| crystal | symmetry | case | theory | remark | result |
|---|---|---|---|---|---|
| amorphous gallium-zinc oxide (5:1 Ga:Zn) | - | O atom (of a hydroxyl; neighbours Ga at 2.06 Å (which has 6 O), Zn at 2.07 Å (4 O), Ga at 2.25 Å (5 O); H at 0.971 Å; 0.97 Å from the defect) at interstitial H (charge +1; as a hydroxyl; nearest metals Ga at 2.3 Å, Zn at 2.3 Å, Ga at 2.6 Å, Ga at 2.7 Å and Ga at 2.8 Å) | r²SCAN with half a core hole | such values missed their lab check; a learned potential made the glass; includes a lasting rearrangement of the glass | shift of the onset of the O K-edge absorption (relative to the same atom without the defect) 1.66 eV; shift of the centroid of the O K-edge absorption (relative to the same atom without the defect) 1.16 eV |
| B- and P-doped silica glass with B:P:Si = 3:2:14 (simulated as Si28B6P4O75) | - | reaction B-O + CH3OH → B-OCH3 + H-O of one molecule with one B-O bond, single representative site, bond length 1.35 Å, bond angle 149° at the leaving O, nearest neighbors 3 O for the attacked B and 1 B and 1 Si for the leaving O | PBE0-D3(BJ) on r²SCAN+rVV10 geometries | barely checked against measurements; the glass is a bond-switching model; probably about 0.2 eV too low, to judge by coupled cluster on molecules; the attacked bond doesn't fully break | activation barrier (from the molecule's lowest state beside the bond) 1.28 eV |
| α-cristobalite SiO2(101) surface with 4.9 single silanol groups per nm² | - | band of the symmetric N-C stretch of CH3 bonded to N (one mode per cell) at the reacting site after the step O-Hf(C5H5)(NMe2)2* → O-HfH(C5H5)(NMe2)* + MeN=CH2 (earlier: HfCp(NMe2)3 binds at O-H and loses NMe2 as HNMe2), lateral cell size 1.6 nm² | r²SCAN+rVV10 | such values missed their lab check in r2SCAN+rVV10; the product may have lower forms | harmonic wavenumber 958 cm-1; harmonic wavenumber with D in place of H 842 cm-1 |
| R-stacked bilayer WS2 sliding from the AbA BcB to the AbA CaC configuration | - | under a normal load of 1 GPa, stacking sequence read from the bottom, uppercase = anion | optB86b-vdW | not checked against measurements | peak interlayer shear stress 649 MPa |
| interstitial O at the Σ7 (21-30) twin boundary in WC-type TaN | - | one solute atom per 0.90 nm² | DFT-r2SCAN | not checked against measurements | segregation energy from an interstitial site in bulk TaN (negative if bound) (most stable site) -4.00 eV |
| Mo | Im-3m | interstitial-interstitial C–N complex, 108-atom host supercell | DFT-r2SCAN | - | C-N distance (in the most stable configuration found) 3.66 Å |
| C_O-H complex near the a-SiO2/a-InGaZnO4 interface | - | 1.2 Å into the a-SiO2 from interface 1 | DFT-HSE06 | one site in one model; one charge is only metastable; the passivant doesn't stay bonded at the defect; the defect moves or rebonds away from this site; includes a wider rearrangement of the stack; an unsure charge correction; this method missed its lab check | transition level above valence band of amorphous InGaZnO4 (+5/+4) 2.70 eV |
| I-transfer step from adsorbed CH3I to the Pt(111) surface, CH3I* → CH3* + I* | - | - | optB88-vdW//rev-vdW-DF2 | not checked against measurements | reaction energy (each species adsorbed separately) -1.20 eV |